Crystal, Space group, Functional, Remark, Calculated Eg [eV]
CsAuS2, P4/mbm, HSE06, -, 1.99
rhombohedral Pd4BaO8, R-3m, HSE06, -, 1.38
UGeO4, I41/a, HSE06, -, 3.07
Hg3Te2IBr, C2/m, HSE06, -, 2.05
orthorhombic ZrAg2SrF8, Pmmm, HSE06, -, 4.49
monoclinic GaCaSbO5, C2/c, HSE06, -, 4.35
cubic InCoLa3, Pm-3m, r2SCAN, -, 0.00
Ag4ZnSn, P4/mmm, r2SCAN, -, 0.00
rhombohedral Rh3NiTl2F12, R-3m, r2SCAN+U, -, 0.00
monoclinic BiYRb2O4, P2/m, HSE06, -, 2.87
monoclinic BiSrBS4, C2/m, HSE06, -, 2.38
monoclinic NaAgN2O6, C2/c, HSE06, -, 4.01
orthorhombic Zr2AmF11, Ibam, r2SCAN, -, 0.89
monoclinic Mn2Ca2N3, C2/m, HSE06, -, 0.00
orthorhombic PtDySi, Pnma, r2SCAN, 4f levels left out, 0.00
tetragonal AuAgCs2H6, I4/mmm, HSE06, -, 3.26